Computed values

Compound & System & Theory & Remark & Result \\
\hline
an N dangling bond (backed by two Si and one Ga) with added F near the interface of Si3N4 on the polar faces of Al0.25Ga0.75N & 1.4 Å into the amorphous Si3N4 from interface 1, the metal face, (0001), of Al0.25Ga0.75N against Si3N4 & TASK & one site in one model; a lower structure may be missing; the passivant doesn't stay bonded at the defect; the defect moves or rebonds away from this site; the same calculation in HSE06 missed its lab check & transition level above valence band of Al0.25Ga0.75N (-1/-2) 2.31 eV \\
N_O defect near the Al$_{2}$O$_{3}$-on-Al$_{0.25}$Ga$_{0.75}$N(0001) interface & Al$_{2}$O$_{3}$/Al$_{0.25}$Ga$_{0.75}$N interface #2 (N-polar, (000$\bar{1}$)), 1.7 Å on the amorphous Al$_{2}$O$_{3}$ side, bonded to 3 Al & HSE & one site in one model; one charge is only metastable; the glass itself may hold the carrier; a lower electronic state wasn't relaxed; includes a wider rearrangement of the stack; not converged with the cell's size; this method missed its lab check & transition level above valence band of Al0.25Ga0.75N (+3/+2) -0.02 eV; transition level below conduction band of Al0.25Ga0.75N (+3/+2) 3.74 eV; transition level above valence band of amorphous Al2O3 (+3/+2) 0.87 eV; transition level below conduction band of amorphous Al2O3 (+3/+2) 4.57 eV \\